We ran HSE06 on r2SCAN geometries on an O atom (bonded to 1 In, 1 Ga and 1 Zn; 3.89 Å from the defect) at interstitial H (charge -1; as a hydroxyl; nearest metals In at 2.4 Å, In at 2.5 Å, Zn at 2.6 Å, Zn at 2.8 Å and Ga at 3.1 Å) in InGaZnO4 (amorphous, low density, 5.24 g/cm³) (remark: such values missed their lab check; a learned potential made the glass; metals trap two of the electrons, and in HSE06 such forms are almost never as stable as charge +1; includes a lasting rearrangement of the glass) and found that its quadrupole coupling C_Q of ¹⁷O is 4.63 MHz.